Calculated properties

Cu8Cr (I4/mmm, No. 139) / OFR2 / magnetization M 0.46 μB/atom